First-principles data

Within GLLB-SC, Tl3AsS3 (space group R3m) (at 0.5 GPa) is found to have an effective mass of electrons of 0.36 m₀.
Within r²SCAN, B$_{4}$AlNP$_{4}$ (space group R3m) is found to have an effective mass of electrons of 0.36 m₀.